First-principles data

We ran transition-state theory on optB88-vdW//r2SCAN+rVV10 (no better than guessing on published processes) on the initial uptake of (cyclopentadienyl)tris(dimethylamido)hafnium after the inhibitor acetylacetone (enol) (100 Pa; a layer with a one-molecule gap in each cell wherever it stays) on bare W(110) versus amorphous SiO2 with 4.1 OH per nm² (precursor at 10 Pa) (remark: r2SCAN+rVV10 missed its lab check on sticking probabilities; first steps on ideal surfaces, not a film's selectivity; one patch of a glass that a learned potential made; the slab has a lower form; this approach missed its lab check on selectivity; uptake on W(110) may be too high) and found that its log10 of the ratio of the uptake rate on W(110) to that on SiO2 at 250 °C is -3.5 and its log10 of the ratio of the uptake rate on W(110) to that on SiO2 at 350 °C is -4.7.